{"formula": "ordered BaLaSb0.75As0.25", "sg": "Amm2, no. 38", "xc": "r²SCAN", "aggregate shear-wave velocity VS [km s⁻¹]": 1.710, "elastic Debye temperature θD [K]": 169.8}
{"formula": "La3UAs4", "sg": "Pm-3m, no. 221", "xc": "SevenNet-0 (machine-learned potential)", "aggregate shear-wave velocity VS [km s⁻¹]": 2.027, "elastic Debye temperature θD [K]": 221.4}
{"formula": "Ba2SrFe2SnO9", "sg": "P-3m1, no. 164", "xc": "r²SCAN", "aggregate shear-wave velocity VS [km s⁻¹]": 3.825, "elastic Debye temperature θD [K]": 544.2}
{"formula": "Hf8Ru2CoRh", "sg": "I4/mmm, no. 139", "xc": "MACE-MPA-0 (machine-learned potential)", "aggregate shear-wave velocity VS [km s⁻¹]": 2.032, "elastic Debye temperature θD [K]": 256.8}
{"formula": "BaCa5As6", "sg": "Amm2, no. 38", "xc": "PET-OMat-S (machine-learned potential)", "aggregate shear-wave velocity VS [km s⁻¹]": 2.342, "elastic Debye temperature θD [K]": 254.1}
{"formula": "TaV3Mn2Os2", "sg": "I4mm, no. 107", "xc": "MACE-MPA-0 (machine-learned potential)", "aggregate shear-wave velocity VS [km s⁻¹]": 2.790, "elastic Debye temperature θD [K]": 391.7}
{"formula": "Zr3ON", "sg": "R3c, no. 161", "xc": "MACE-MPA-0 (machine-learned potential)", "aggregate shear-wave velocity VS [km s⁻¹]": 3.669, "elastic Debye temperature θD [K]": 498.0}
{"formula": "Ba9Bi2AsO3", "sg": "P-3m1, no. 164", "xc": "MACE-MPA-0 (machine-learned potential)", "aggregate shear-wave velocity VS [km s⁻¹]": 1.339, "elastic Debye temperature θD [K]": 138.4}
{"formula": "ordered Ba0.5Sr0.5Ga3Al0.5In0.5", "sg": "Imm2, no. 44", "xc": "PET-OMat-S (machine-learned potential)", "aggregate shear-wave velocity VS [km s⁻¹]": 1.950, "elastic Debye temperature θD [K]": 225.7}
{"formula": "Nb3AgHg", "sg": "Fmm2, no. 42", "xc": "PBEsol", "aggregate shear-wave velocity VS [km s⁻¹]": 2.287, "elastic Debye temperature θD [K]": 292.5}
{"formula": "Zr8SnSi3Ge4", "sg": "Cm", "xc": "PET-OMat-S (machine-learned potential)", "aggregate shear-wave velocity VS [km s⁻¹]": 3.136, "elastic Debye temperature θD [K]": 389.1}
{"formula": "Hf3Ta3W2C8", "sg": "P2/m, no. 10", "xc": "MACE-MPA-0 (machine-learned potential)", "aggregate shear-wave velocity VS [km s⁻¹]": 3.825, "elastic Debye temperature θD [K]": 561.4}